## TlTi₃C (Pm3̄m)
DFT (PBEsol) results
ρ: 8.015 g cm⁻³
mean distance to the closest neighbouring atom: 2.279 Å
a: 4.209 Å
average nearest-neighbor distance at the 2-coordinate Ti site: 2.105 Å
measured: a = 4.209 Å (cubic antiperovskite)